Q: What does ωB97M-V/SMD//B3LYP-D4 give for the second transition state in the aqueous cleavage of the Ge-Ge bond of GeH2(OH)-GeH3 (a cluster model of germanium) by water (helped by NH3) (3 further explicit waters, etchant at 1 mol/L, associative path; at this point: Ge-Ge breaks)?
A: The Ge(central)–Ge(leaving) Wiberg index is 0.24, the q_IAO(central Ge) is 1.09 e and the net atomic charge of the leaving Ge from IAO population analysis is -0.34 e.

Task: estimate the ωB97M-V/SMD//B3LYP-D4 result for the first transition state in the aqueous cleavage of the Ge-Ge bond of Ge(OH)3-GeH3 (a cluster model of germanium) by F⁻ with NH4⁺ (3 further explicit waters, etchant at 1 mol/L, its parts already together, associative path; at this point: Ge-F forms).
Answer: Ge(central)–Ge(leaving) Wiberg index 0.90, q_IAO(central Ge) 1.35 e, net atomic charge of the leaving Ge from IAO population analysis 0.26 e and Wiberg bond index of the forming Ge–F bond 0.17

Q: What does ωB97M-V/SMD//B3LYP-D4 give for the first transition state in the aqueous cleavage of the Ge-Ge bond of Ge(GeH3)(OH)2-GeH3 (a cluster model of germanium) by HF2⁻ (4 further explicit waters, etchant at 1 mol/L, associative path; at this point: Ge-F forms)?
A: The Ge(central)–Ge(leaving) Wiberg index is 0.92, the q_IAO(central Ge) is 0.95 e, the net atomic charge of the leaving Ge from IAO population analysis is 0.23 e and the Wiberg bond index of the forming Ge–F bond is 0.09.

Task: estimate the ωB97M-V/SMD//B3LYP-D4 result for the first transition state in the aqueous oxidation of the Ge-Ge bond of Ge(OH)F2-GeH3 (a cluster model of germanium) by H2O2 (3 further explicit waters, etchant at 1 mol/L, multistep oxidation; at this point: Ge-O forms, Ge-Ge breaks and 2 H transfers).
Answer: Ge(central)–Ge(leaving) Wiberg index 0.41, q_IAO(central Ge) 1.09 e and net atomic charge of the leaving Ge from IAO population analysis 0.63 e